First-principles data

At the MS1 level, Pb2CdTe3 (Immm) shows a calculated gap between the highest occupied and lowest unoccupied levels of 0.000 eV.
At the rVV10 level, a sheet of Pb2GeBr6 (P-31m) (4 layers) shows a conduction band minimum below the vacuum level of 4.55 eV.